hybrid DFT (HSE06) run on Cd4ZnSe5 in I-4 finished: volume = 28 Å³ per atom
DFT (r2SCAN) run on Co7Ni2 in P-31m, dilute In solute finished: solution energy of In relative to its pure element = 0.78 eV, solution enthalpy ΔH_sol of In at the solid solubility limit = 1.14 eV, ΔV per In atom = 8.8 Å3
DFT (r2SCAN) run on N4Sc3V in #65 finished: crystal density = 4.71 g cm⁻³, decomposition energy ΔE_d (compound minus competing phases) = 47 meV per atom, atomisation energy per atom = 6.42 eV/atom, D(E_F) = 0.15 per eV per atom
r2SCAN+rVV10 run on Tb2Ti2O7 in Fd-3m finished: volume = 12 Å³ per atom
DFT (r2SCAN) run on Cu2HgO4 in #2 finished: crystal density = 7.07 g cm⁻³, decomposition energy ΔE_d (compound minus competing phases) = 79 meV per atom, atomisation energy per atom = 3.29 eV/atom
GW (G0W0@r2SCAN) run on Al2MgO4 spinel in #227 finished: calculated band gap E_g = 8.8 eV
DFT (r2SCAN) run on Bi3HfZr2 in #63 finished: crystal density = 10.89 g cm⁻³, decomposition energy ΔE_d (compound minus competing phases) = -9 meV per atom, atomisation energy per atom = 4.51 eV/atom, D(E_F) = 0.57 per eV per atom
DFT (r2SCAN) run on Y4CoCu3 in Pm finished: largest atomic magnetic moment = 1.23 μ_B, magnetisation μ_0M = 0.00 T, absolute value of the spin polarization at E_F = 0.00 %, E(lowest non-FM order) − E(FM) = -20 meV per magnetic atom
DFT (r2SCAN) run on Li18O36ReTa17 in #38 finished: E_form = -2.5 eV/atom
DFT (r2SCAN) run on In2Se2Te in #109, neutral Se vacancy (V_Se) finished: change in total cell magnetization due to one vacancy = 0.00 μ_B
DFT (r2SCAN) run on HfN4Ti2 in #63, N self-interstitial (N_i) (remark: with a doubt in its output) finished: E_b of one added N atom = -3.10 eV
DFT (r2SCAN) run on GaMgY in #189 finished: shear modulus = 54 GPa, E-modulus = 126 GPa